{"compound": "RbAuS3", "space_group": "C2/c, #15", "method": "AMSET without the carriers' screening of phonons (r2SCAN's bands fitted to HSE06's, with spin-orbit coupling)", "fraction of hole scattering due to polar phonons in the pure crystal at 600 K [%]": 90, "AMSET p-type PF_best/PF_worst at 600 K and the optimal doping for the best axis": 4.7, "p-type PF_max (AMSET, best axis, 600 K) [μW/(cm K²)]": 5.5, "electrical conductivity σ computed with AMSET for 10¹⁹ cm⁻³ hole doping at 600 K [S/cm]": 1, "AMSET-calculated mobility at 600 K for a hole concentration of 10¹⁹ cm⁻³ [cm²/(V s)]": 1}
{"compound": "NaP5", "space_group": "Pnma, #62", "method": "AMSET without the carriers' screening of phonons (r2SCAN's bands fitted to HSE06's, with spin-orbit coupling)", "fraction of hole scattering due to polar phonons in the pure crystal at 600 K [%]": 98, "AMSET p-type PF_best/PF_worst at 600 K and the optimal doping for the best axis": 1.9, "p-type PF_max (AMSET, best axis, 600 K) [μW/(cm K²)]": 8.1, "electrical conductivity σ computed with AMSET for 10¹⁹ cm⁻³ hole doping at 600 K [S/cm]": 8, "AMSET-calculated mobility at 600 K for a hole concentration of 10¹⁹ cm⁻³ [cm²/(V s)]": 5}
{"compound": "Li2SnSeS2", "space_group": "Cmc21, #36", "method": "AMSET without the carriers' screening of phonons (r2SCAN's bands fitted to HSE06's, with spin-orbit coupling)", "fraction of hole scattering due to polar phonons in the pure crystal at 600 K [%]": 94, "AMSET p-type PF_best/PF_worst at 600 K and the optimal doping for the best axis": 1.6, "p-type PF_max (AMSET, best axis, 600 K) [μW/(cm K²)]": 6.0, "electrical conductivity σ computed with AMSET for 10¹⁹ cm⁻³ hole doping at 600 K [S/cm]": 5, "AMSET-calculated mobility at 600 K for a hole concentration of 10¹⁹ cm⁻³ [cm²/(V s)]": 3}
{"compound": "ordered AlSb0.5As0.5", "space_group": "I-42d, #122", "method": "AMSET without the carriers' screening of phonons (r2SCAN's bands fitted to HSE06's, with spin-orbit coupling)", "fraction of hole scattering due to polar phonons in the pure crystal at 600 K [%]": 86, "AMSET p-type PF_best/PF_worst at 600 K and the optimal doping for the best axis": 1.0, "p-type PF_max (AMSET, best axis, 600 K) [μW/(cm K²)]": 29.8, "electrical conductivity σ computed with AMSET for 10¹⁹ cm⁻³ hole doping at 600 K [S/cm]": 76, "AMSET-calculated mobility at 600 K for a hole concentration of 10¹⁹ cm⁻³ [cm²/(V s)]": 48}
{"compound": "Ag2GaBS4", "space_group": "I-4", "method": "AMSET without the carriers' screening of phonons (r2SCAN's bands fitted to HSE06's, with spin-orbit coupling)", "fraction of hole scattering due to polar phonons in the pure crystal at 600 K [%]": 80, "AMSET p-type PF_best/PF_worst at 600 K and the optimal doping for the best axis": 3.8, "p-type PF_max (AMSET, best axis, 600 K) [μW/(cm K²)]": 17.5, "electrical conductivity σ computed with AMSET for 10¹⁹ cm⁻³ hole doping at 600 K [S/cm]": 8, "AMSET-calculated mobility at 600 K for a hole concentration of 10¹⁹ cm⁻³ [cm²/(V s)]": 5}
{"compound": "SnSi2Te6", "space_group": "C2/c, #15", "method": "AMSET without the carriers' screening of phonons (r2SCAN's bands fitted to HSE06's, with spin-orbit coupling)", "fraction of hole scattering due to polar phonons in the pure crystal at 600 K [%]": 95, "AMSET p-type PF_best/PF_worst at 600 K and the optimal doping for the best axis": 1.5, "p-type PF_max (AMSET, best axis, 600 K) [μW/(cm K²)]": 6.4, "electrical conductivity σ computed with AMSET for 10¹⁹ cm⁻³ hole doping at 600 K [S/cm]": 40, "AMSET-calculated mobility at 600 K for a hole concentration of 10¹⁹ cm⁻³ [cm²/(V s)]": 25}
{"compound": "MgCN2", "space_group": "R-3m, #166", "method": "AMSET without the carriers' screening of phonons (r2SCAN's bands fitted to HSE06's, with spin-orbit coupling)", "fraction of hole scattering due to polar phonons in the pure crystal at 600 K [%]": 97, "AMSET p-type PF_best/PF_worst at 600 K and the optimal doping for the best axis": 1.2, "p-type PF_max (AMSET, best axis, 600 K) [μW/(cm K²)]": 5.2, "electrical conductivity σ computed with AMSET for 10¹⁹ cm⁻³ hole doping at 600 K [S/cm]": 3, "AMSET-calculated mobility at 600 K for a hole concentration of 10¹⁹ cm⁻³ [cm²/(V s)]": 2}
{"compound": "BaNb8O14", "space_group": "Pbam, #55", "method": "AMSET without the carriers' screening of phonons (r2SCAN's bands fitted to HSE06's, with spin-orbit coupling)", "fraction of hole scattering due to polar phonons in the pure crystal at 600 K [%]": 88, "AMSET p-type PF_best/PF_worst at 600 K and the optimal doping for the best axis": 2.9, "p-type PF_max (AMSET, best axis, 600 K) [μW/(cm K²)]": 5.2, "electrical conductivity σ computed with AMSET for 10¹⁹ cm⁻³ hole doping at 600 K [S/cm]": 2, "AMSET-calculated mobility at 600 K for a hole concentration of 10¹⁹ cm⁻³ [cm²/(V s)]": 1}
{"compound": "Sr3Rh(CN)3", "space_group": "P63/m, #176", "method": "AMSET without the carriers' screening of phonons (r2SCAN's bands fitted to HSE06's, with spin-orbit coupling)", "fraction of hole scattering due to polar phonons in the pure crystal at 600 K [%]": 90, "AMSET p-type PF_best/PF_worst at 600 K and the optimal doping for the best axis": 2.7, "p-type PF_max (AMSET, best axis, 600 K) [μW/(cm K²)]": 3.0, "electrical conductivity σ computed with AMSET for 10¹⁹ cm⁻³ hole doping at 600 K [S/cm]": 1, "AMSET-calculated mobility at 600 K for a hole concentration of 10¹⁹ cm⁻³ [cm²/(V s)]": 0.0}
{"compound": "hexagonal Li2O2", "space_group": "P63/mmc, #194", "method": "AMSET without the carriers' screening of phonons (r2SCAN's bands fitted to HSE06's, with spin-orbit coupling)", "fraction of hole scattering due to polar phonons in the pure crystal at 600 K [%]": 97, "AMSET p-type PF_best/PF_worst at 600 K and the optimal doping for the best axis": 1.1, "p-type PF_max (AMSET, best axis, 600 K) [μW/(cm K²)]": 4.2, "electrical conductivity σ computed with AMSET for 10¹⁹ cm⁻³ hole doping at 600 K [S/cm]": 1, "AMSET-calculated mobility at 600 K for a hole concentration of 10¹⁹ cm⁻³ [cm²/(V s)]": 1}
{"compound": "Sr4SbI5", "space_group": "C2/m, #12", "method": "AMSET without the carriers' screening of phonons (r2SCAN's bands fitted to HSE06's, with spin-orbit coupling)", "fraction of hole scattering due to polar phonons in the pure crystal at 600 K [%]": 88, "AMSET p-type PF_best/PF_worst at 600 K and the optimal doping for the best axis": 902.2, "p-type PF_max (AMSET, best axis, 600 K) [μW/(cm K²)]": 5.4, "electrical conductivity σ computed with AMSET for 10¹⁹ cm⁻³ hole doping at 600 K [S/cm]": 4, "AMSET-calculated mobility at 600 K for a hole concentration of 10¹⁹ cm⁻³ [cm²/(V s)]": 2}